{"compound": "a-InGaZnO4 cooled at a rate of 270 × 10¹² K/s", "system": "In atom (with a share of the trapped electrons; neighbours O at 2.22, 2.32 and 2.34 Å; nearest metal Zn at 2.77 Å; 4.44 Å from the defect) at interstitial H (charge -1; as a hydroxyl; nearest metals Ga at 2.4 Å, In at 2.5 Å, Zn at 2.5 Å, In at 2.8 Å and In at 2.8 Å)", "method": "LAK ΔSCF on r2SCAN geometries", "remark": "not checked against measurements; a learned potential made the glass; metals trap two of the electrons, and in HSE06 such forms are almost never as stable as charge +1; includes a lasting rearrangement of the glass; without the cell's charged background, about 0.2 eV higher per unit of positive charge", "In 3d binding energy relative to the average for indium in the defect-free film [eV]": -0.14}
{"compound": "O interstitial in an amorphous In-Ga mixed oxide (In:Ga = 3:1 by moles of metal)", "system": "charge -2, as an oxide ion, with O bonded to Ga at 2.01 Å, Ga at 2.08 Å, In at 2.19 Å, In at 2.31 Å", "method": "r2SCAN", "remark": "a learned potential made the glass", "highest harmonic wavenumber of the defect with the host atoms frozen [cm⁻¹]": 476, "atoms-in-molecules (AIM) charge on that oxygen atom [e]": -1.31}
{"compound": "Si-terminated C49-TiSi2(021) (lattice parameters a < c < b) covered with atomic chlorine", "system": "supercell area of 1.36 nm²", "method": "optB88-vdW//rev-vdW-DF2", "remark": "not checked against measurements; the surface itself rearranges; at best metastable in rev-vdW-DF2; may be far too high, as forms that rebuild the surface were set aside", "E_f per adsorbate at 11.1 nm⁻² (average, referenced to Cl2(g)) [eV]": -1.92}
{"compound": "dried non-crystalline SiO2 with strained, surface-exposed Si and free OH at an areal density of 1.4 nm⁻²", "system": "C atom (in C3H7Cl2Si; bonded to 3 H and C) of reacted Si(nPr)Cl3 (split into C3H7Cl2Si (on O) and Cl (on Si)), adsorption density 0.69 nm⁻²", "method": "r2SCAN+rVV10", "remark": "one small patch, and a learned potential made the glass; the surface is metastable, as it has a lower form; other products may be lower", "bond length d(C-H) [Å]": 1.09, "interatomic distance between bonded C atoms [Å]": 1.52, "height along the surface normal, measured from the adsorbate-free slab's topmost heavy atom [Å]": 4.2}
{"compound": "cubic copper (Cu)", "space_group": "Fm-3m", "system": "unsupported 1.24-nm-thick nanosheet with (111) faces, made, 6 layers of atoms, upper face decorated with ordered nitrogen adatoms (9 nm⁻²), J ∥ [1-21], T = 300 K", "method": "RPBE on rescaled r2SCAN geometries", "remark": "not checked against measurements", "ballistic electrical conductance per unit width with a rigid -0.2 eV shift of the Fermi level [G₀/nm]": 13.5, "ballistic electrical conductance per unit width with a rigid -0.1 eV shift of the Fermi level [G₀/nm]": 13.9, "ballistic electrical conductance per unit width with a rigid +0.1 eV shift of the Fermi level [G₀/nm]": 12.2, "ballistic electrical conductance per unit width with a rigid +0.2 eV shift of the Fermi level [G₀/nm]": 10.8}
{"compound": "dissociation of adsorbed CH3NH2 into adsorbed CH3NH and H on the Al/Co-terminated CoAl(110) surface", "method": "optB88-vdW//rev-vdW-DF2", "remark": "the same calculation in rev-vdW-DF2 missed its lab check", "energy barrier for the surface reaction from the adsorbed initial state [eV]": 0.94, "transition-state energy referenced to the vapor-phase reactant [eV]": -0.16}
{"compound": "tetragonal ordered Ge0.25Si0.75", "space_group": "P-4m2", "system": "germanium-site manganese, chemically ordered alloy", "method": "DD-RSH-CAM", "remark": "this method missed its lab check on levels", "emission linewidth at 300 K for hole capture by the -1 charge state [eV]": 0.17}
{"compound": "pristine Ru(0001)", "system": "bis(ethylcyclopentadienyl)ruthenium adsorbed on a full inhibitor layer of bis(dimethylamino)dimethylsilane (bound by SiMe2(NMe2)2 → SiC6H17N2* + ½ H2; 1.9 per nm²), surface cell area 1.57 nm²", "method": "transition-state theory on rev-vdW-DF2//r2SCAN+rVV10", "remark": "not checked against measurements; with estimated vibrations", "log10 of the molecular desorption rate constant in s⁻¹ at 150 °C": 11.9}
{"compound": "MgCp2 adsorbed on bare Si(100), with buckled dimers (p(2×2))", "system": "molecular adsorbate, areal density 0.85 nm⁻²", "method": "r2SCAN+rVV10", "remark": "this method missed its lab check; partly dissociated, with a bond stretched by over 18%", "E_ads (negative for stable adsorption) [eV]": -2.13}
{"compound": "wurtzite-structure Al0.67Sc0.33N with 8.33% of its cation sites occupied by Ga", "system": "(0001) epitaxial film, +2% biaxial strain, alloy modeled by one Al28Sc16Ga4N48 SQS", "method": "r2SCAN", "remark": "the same calculation in r2SCAN+rVV10 missed its lab check", "ion-clamped dielectric constant perpendicular to c": 5.10, "ion-clamped dielectric constant parallel to c": 5.37}
{"compound": "silver incorporated at one Si lattice site 4.4 Å beneath the Si-terminated (112) surface of WSi2 (tetragonal)", "method": "rev-vdW-DF2", "height of Ag relative to the top atomic plane of the clean surface [Å]": -4.35, "off-site displacement of Ag [Å]": 0.08, "distance between Ag and the closest Si atom [Å]": 2.59, "distance between Ag and the closest W atom [Å]": 2.70, "net Bader charge of Ag [e]": -0.41, "maximum atomic displacement d_max in the host [Å]": 0.32}
{"compound": "amorphous La2O3 film on amorphous SiO2", "system": "O atom (bonded to 2 Si at 1.62 to 1.64 Å with an angle of 124°; 6.2 Å into the amorphous SiO2 from the interface) in a stack", "method": "r2SCAN ΔSCF on HSE06 geometries", "remark": "atoms' shifts narrowly missed their lab check; one small model of the interface; includes this model's interface dipole", "O 1s XPS peak shift towards higher binding energy from the average position inside the amorphous La2O3 [eV]": 4.11}